DFT results

At the r2SCAN level, Cr migration by the interstitial mechanism in HfZrO4 (Pc) (ordered ferroelectric, charge +3, unpaired electrons: 3) shows a migration barrier along [1 0 0] of 3.29 eV, an upper bound to the energy barrier for 2D migration in the (0 1 0) plane of 3.85 eV and an upper-bound migration barrier for 3D percolation of 4.00 eV. According to RPA+ on r2SCAN's orbitals, H hopping between interstitial positions in YOF (rhombohedral, charge state +1) (remark: this method missed its lab check) has a migration barrier in the (0 0 1) plane of 0.45 eV. At the HSE06 level, Ag hopping between interstitial positions in Ga2O3 (C2/m) (β-phase, charge state +1) shows a migration barrier along [0 1 0] of 0.08 eV. According to r2SCAN, migration of the Mg(Co)–Vac(Co) pair in CoSi2 (Fm-3m) (fluorite-type) has a migration barrier for 3D diffusion of 3.27 eV and a peak energy of the highest guest-atom jump of 2.96 eV. At the r2SCAN level, Cu migration by the interstitial mechanism in BN (F-43m) (zinc-blende, charge +1) shows a migration barrier for 3D diffusion of 0.52 eV. At the HSE06 level, Al migration by the interstitial mechanism in SiC (P63mc) (4H, charge +1) shows a migration barrier in the (0 0 1) plane of 1.27 eV. At the CCSD(T) embedded in RPA+ level, Mg migration by the interstitial mechanism in InP (zinc-blende, charge +2) (remark: The region's orbitals weren't clearly set apart from the rest in both structures, so the two regions may not be alike) shows an activation energy for 3D migration of 0.98 eV. According to r2SCAN, Br hopping between interstitial positions in GaSb (charge state +1) (remark: The final single points moved r2SCAN's barrier by -0.14 eV, so it depends on the k-points, or on which electronic state a run finds) has a migration barrier for 3D diffusion of 1.20 eV. At the HSE06 level, K hopping between interstitial positions in SnO2 (P42/mnm) (rutile, charge state +1) shows a migration barrier along [0 0 1] of 0.00 eV. According to HSE06 on a learned potential's paths, Cl hopping between interstitial positions in La3Si2O8Cl (C2/c) (ion charge: -1, path: the easiest) has a migration energy barrier of 0.15 eV. At the RPA+ on HSE06's orbitals level, migration of the Al(Ti)–Vac(Ti) pair in TiO2 (rutile, charge state -5) (remark: The guest and the vacancy have formal charges of one sign, so they may repel, and be kept together only by the definition; this method missed its lab check) shows an activation energy for 3D migration of 1.81 eV. According to r2SCAN, Ta hopping between interstitial positions in ZrO2 (P21/c) (monoclinic, charge state +2, unpaired electrons: 1) has a migration barrier along [1 0 1] of 2.61 eV and an upper-bound migration barrier for 3D percolation of 2.94 eV. At the r2SCAN on a learned potential's paths level, Cu migration by the vacancy mechanism in Cu4SnP10 (R3m) (charge: 1, path: the easiest) shows a migration energy barrier of 1.16 eV. At the RPA+ on r2SCAN's orbitals level, migration of the Y(Ga)–Vac(Ga) pair in GaAs (charge state -3) (remark: this method missed its lab check) shows an activation energy for 3D migration of 2.33 eV. At the HSE06 level, P hopping between interstitial positions in GeO2 (P3121) (α-quartz, charge state -1) (remark: In r2SCAN a form with the displaced host atom further from the guest, or the host further rearranged, lies up to 0.3 eV below the lowest compact form) shows a migration barrier for 3D diffusion of 2.11 eV. At the r2SCAN level, W migration by the vacancy mechanism in Ru (P63/mmc) (hcp, on Ru's site, paired with a vacancy of Ru) shows a migration barrier for 3D diffusion of 2.37 eV, a peak energy of the highest guest-atom jump of 1.80 eV, an Ea for diffusion of 5.22 eV, a single-vacancy formation energy of 2.89 eV and an Eb (solute–vacancy, positive = attractive) of 0.04 eV. At the r2SCAN level, Ga hopping between interstitial positions in ordered Si0.5Ge0.5 (F-43m) (ordered zinc-blende, charge state +1) shows a migration barrier for 3D diffusion of 1.42 eV. At the r2SCAN level, Ge hopping between interstitial positions in GaN (charge state +2) shows a migration barrier in the (0 0 1) plane of 0.75 eV and an upper-bound migration barrier for 3D percolation of 1.24 eV. At the RPA+ on HSE06's orbitals level, migration of the Ti(In)–Vac(In) pair in In2O3 (bixbyite, charge state -2) (remark: The lowest form's or the saddle's largest moves, in the smaller cell and then in HSE06, add up to over 0.8 Å, so HSE06's value is less sure; r2SCAN's value in the smaller cell, where this and the later corrections are taken, differs from the larger cell's by 0.25 eV; this method missed its lab check) shows an activation energy for 3D migration of 2.68 eV. According to r2SCAN+rVV10 on a learned potential's paths, Se hopping between interstitial positions in ordered Cd0.5Zn0.5Se (R3m) (path: the easiest) has a migration energy barrier of 0.06 eV. At the CCSD(T) embedded in RPA+ level, Ru hopping between interstitial positions in AlN (charge state +2) (remark: this method missed its lab check) shows a migration barrier in the (0 0 1) plane of 3.55 eV. At the HSE06 level, O vacancy (Vac(O)) diffusion in Sc2O3 (bixbyite, charge state +2) (remark: not checked against measurements) shows a single-hop energy barrier at the third-shortest hop distance of 2.84 Å of 0.67 eV. At the r2SCAN level, Ag migration by the interstitial mechanism in LiTaO3 (R3c) (rhombohedral, charge +2, unpaired electrons: 1) shows a migration barrier in the (0 0 1) plane of 1.62 eV and an upper-bound migration barrier for 3D percolation of 2.14 eV. According to HSE06, Ta hopping between interstitial positions in GaP (charge state 0, unpaired electrons: 1) (remark: The search reached its limit of time before it had tried every likely hop, so a lower path is likelier than usual; If the spin changes on the way, to 3 unpaired electrons, the barrier in r2SCAN could be as low as 1.66 eV; If the spin changes on the way, to 3 unpaired electrons, the barrier in HSE06 could be as low as 1.70 eV; In earlier runs, with structures that HSE06 relaxed itself, its barrier was 1.95 eV, so r2SCAN's may not suit this or the later methods) has an activation energy for 3D migration of 2.08 eV.